Within PBEsol on r2SCAN geometries, the model's 3 Mo atoms bonded to eight Mo and two O in the electrode in a stack of Mo(110)–amorphous Al2O3–Mo(110) junction with O added at an areal density of 6.2 nm⁻² (remark: atoms' shifts narrowly missed their lab check; one small model of the interface; the stack has a lower, rebuilt form) is found to have an average initial-state Mo 3d chemical shift from the mean binding energy in the electrode interior of 0.28 eV, a minimum initial-state Mo 3d core-level shift relative to the mean line inside the electrode of 0.22 eV and a highest Mo 3d binding energy shift in the initial-state approximation, relative to the average binding energy in the electrode interior of 0.32 eV.
the gas-phase reaction Si(OCH3)3(CH2CH2CH3) + cyclo[OSiH2OSiH2] → Si(OCH3)2(CH2CH2CH3)(OSiH2OSiH2OCH3) (second reactant: a molecular model of a siloxane ring of two Si; surface modeled: silica) was studied in transition-state theory with Eckart tunneling on PBE0-D3(BJ)//ωB97X-D3(BJ) (remark: not checked against measurements; overstated, as the saddle lies below the reactants), where its log10 of the high-pressure-limit rate constant (cm³ molecule⁻¹ s⁻¹) at 100 °C equals -16.2, its log10 of the high-pressure-limit rate constant (cm³ molecule⁻¹ s⁻¹) at 200 °C equals -16.2, its log10 of the high-pressure-limit rate constant (cm³ molecule⁻¹ s⁻¹) at 300 °C equals -16.2 and its log10 of the high-pressure-limit rate constant (cm³ molecule⁻¹ s⁻¹) at 400 °C equals -16.1.
Within r2SCAN-D4//rev-vdW-DF2, solid Al(py)Br3 (crystalline molecular solid, P21/c symmetry, primitive-cell Z = 4) (remark: the same calculation in rev-vdW-DF2 missed its lab check on differences between like compounds) is found to have a magnitude of the static lattice energy (vibrations neglected) of 108.6 kJ/mol, an approximate solid-to-gas enthalpy change at 298 K (static energy change − 2RT) of 103.6 kJ/mol and a dispersion component (D4) of the static energy of sublimation of 47.5 kJ/mol.
Within transition-state theory on PBEsol with r2SCAN+rVV10's prefactor, a single Mo adatom on Pd-substituted Cu(111) (Pd in 1/4 of the top layer) (remark: not checked against measurements; the added element's arrangement is assumed; only a scale, as the barrier is under 3 kT) is found to have a hopping rate per path in the easiest direction at 250 °C of 6.5e+10 s⁻¹ and a hopping rate per path in the easiest direction at 400 °C of 1.2e+11 s⁻¹.
Interstitial Zn in diamond-cubic Ge in Fd-3m (in its lowest form at each charge) was studied in HSE (remark: a charge isn't stable at this strain), where its formation energy at -2% (001) biaxial strain relative to the unstrained crystal, charge state +2, Fermi level at the valence band maximum equals 396 meV, its formation energy at +2% (001) biaxial strain relative to the unstrained crystal, charge state +2, Fermi level at the valence band maximum equals 157 meV and its ΔE^f (q = +2, EF = Ev, σ ∥ [110], ε = -1%) equals 183 meV.
the cleavage of adsorbed SiHN(C(CH3)(NCH3))(CH3) into surface-bound N,N'-dimethylacetamidinate and SiH on the silicon-terminated (011) face of MnP-type RhSi (axes chosen so that b < a < c) (Me-amd: N,N'-dimethylacetamidinate) was studied in harmonic transition-state theory on rev-vdW-DF2 (remark: this method missed its lab check on barriers; the saddle has no imaginary mode on a rigid slab), where its log10 of the forward rate coefficient in s⁻¹ at 200 °C equals 5.0, its log10 of the forward rate coefficient in s⁻¹ at 300 °C equals 6.3, its log10 of the forward rate coefficient in s⁻¹ at 400 °C equals 7.2 and its base-10 logarithm of the per-site reverse rate constant in s⁻¹ at 300 °C and unit coverages equals 8.9.
Within optB88-vdW//rev-vdW-DF2, Ru(10-11): cyclo[C(CHC)CHCCHCHCH]* → cyclo[C(CHC)CCCHCHCH]* + H* (remark: the same calculation in rev-vdW-DF2 missed its lab check) is found to have an activation energy (Ea) relative to the adsorbed reactant state of 0.65 eV.
the (131) twin in C54 TiSi2 (with a the shortest axis and c the longest) was studied in RPBE (remark: not checked against measurements), where its excess energy of the grain boundary per unit area equals 0.501 J m-2.
Within r2SCAN+rVV10, a loss peak (mostly the O-H stretch of OH bonded to Hf; the higher in wavenumber of 2 such) in the infrared difference spectrum (after less before, reacting groups only, field normal to the surface, 20 cm-1 line width) of the step Hf-O-H* + SiCl4 → Hf-O-SiCl3* + HCl (earlier: HfCl4 binds at O-H and loses Cl as HCl, then H2O replaces the grafted group's Cl with OH, releasing HCl (three times)) on Q³ α-cristobalite SiO2(101) surface (4.9 SiOH nm⁻²) (cell area 1.6 nm²) (remark: not checked against measurements; the product may have lower forms) is found to have a magnitude of the negative IR difference peak per cell, as the intensity of one line of equal height of 100 km/mol.
single Na atom on suspended single-layer 1H-MoTe2 with one V_Te in the top face was studied in RPBE on r2SCAN+rVV10 geometries (remark: not checked against measurements), where its out-of-plane diffusion barrier across the sheet from the top side, from the landing site equals 4.01 eV and its through-layer migration barrier for an atom landing on the lower face, relative to its landing site equals 4.01 eV.
the gas-phase dissociative electron attachment e⁻ + CF2=CFCH=CH2 → CH2CCFCF2 + H⁻ (parent molecule: 1,1,2-trifluoro-1,3-butadiene) was studied in PBE0-D3(BJ)//ωB97X-D3(BJ) (remark: not checked against measurements), where its 0 K thermochemical threshold energy equals 3.71 eV.
Within DFT-LDA, Mg/Si co-substituted AlN in the layered hexagonal phase, kept flat, with cation-site fractions of 4.17% and 4.17%, respectively (no applied stress, one SQS realization with cell contents Al44Mg2Si2N48) (remark: not checked against measurements) is found to have an energy referenced to the wurtzite polymorph of 186.2 meV per formula unit.
A B atom (bonded to 3 N at 1.44 Å; 5.1 Å into the h-BN from the interface) in a stack of h-BN on monolayer WSe2 was studied in PBEsol ΔSCF on HSE06+D3(BJ) geometries (remark: atoms' shifts narrowly missed their lab check; one small model of the interface), where its core-level B 1s binding-energy shift (relative to the mean line inside the h-BN) equals 0.00 eV, its initial-state part of the B 1s shift (relative to the mean line inside the h-BN) equals 0.00 eV and its final-state (screening) part of the B 1s shift (relative to the mean line inside the h-BN) equals 0.00 eV.
Within HSE, a carbon substitutional on silicon (C_Si) in C40 moly disilicide (remark: this charge state isn't settled) is found to have a nearest-neighbor C-Si distance (charge state 0) of 1.96 Å, a displacement of C from the lattice site in charge state 0 of 0.85 Å, a nearest-neighbor C-Si distance (charge state -2) of 1.91 Å, a displacement of C from the lattice site in charge state -2 of 1.20 Å, a nearest-neighbor C-Si distance (charge state -4) of 1.82 Å and a displacement of C from the lattice site in charge state -4 of 1.51 Å.
A Ga atom (bonded to 4 O; 3.82 Å from the defect) at an O vacancy holding two H (charge 0; as two H on metals; the missing O was bonded to 2 Ga and 1 Zn; nearest metals Zn at 1.8 Å, Ga at 2.0 Å, Ga at 2.2 Å, In at 3.6 Å and Zn at 3.7 Å) in amorphous InGaZnO4 (cooled at 270 K/ps) was studied in HSE06 on r2SCAN geometries (remark: such values missed their lab check; a learned potential made the glass; includes a lasting rearrangement of the glass), where its ⁷¹Ga quadrupolar coupling constant C_Q equals -4.4 MHz.
Within transition-state theory on ωB97M-V//r2SCAN+rVV10, the ligand transfer O* + BF3 → O-BF2* + F*, which hands F to a top Hf atom (originally bonded to 6 O) on uncovered monoclinic HfO2 (-111) (1.31 nm² surface cell) (remark: not checked against measurements; a higher saddle may lie on the way; the saddle covers only a later part of the step) is found to have a log10 of the surface reaction rate constant in s⁻¹ at 150 °C, from the adsorbed state of 8.1, a log10 of the surface reaction rate constant in s⁻¹ at 250 °C, from the adsorbed state of 9.1 and a log10 of the surface reaction rate constant in s⁻¹ at 350 °C, from the adsorbed state of 9.8.